According to DFT-PBEsol, a neutral nitrogen vacancy (VN) (next to 2 Hf and 4 Sc) in HfSc6MgN8 in C2/m, monoclinic (48-atom cell) has a calculated widest gap near the Fermi level of 0.314 eV and a calculated gap between filled and empty levels of 0.000 eV.
At the DD-RSH-CAM level, Mg2GeO4 in Imma, orthorhombic shows a calculated widest gap near the Fermi level of 7.046 eV and a calculated gap between filled and empty levels of 7.046 eV. Experiment gives Mg2GeO4 (spinel, Fd-3m) an optical gap of 5.1 eV (film, spectroscopic ellipsometry).